DFT results

## an isolated pair of neutral Se and Hg atoms, lowest electronic state found, positive if the Hg end is positive
scalar-relativistic r2SCAN results
dipole moment at R = 2.4 Å: 0.93 D

## isolated neutral C–F diatomic system, lowest state found, positive when the dipole vector (− to +) points toward F
scalar-relativistic r2SCAN results
dipole moment at R = 0.6 Å: -3.61 D
dipole moment at R = 0.7 Å: 3.53 D
dipole moment at R = 0.8 Å: 3.68 D
dipole moment at R = 0.9 Å: 3.03 D
dipole moment at R = 1 Å: 2.39 D
dipole moment at R = 1.1 Å: 1.83 D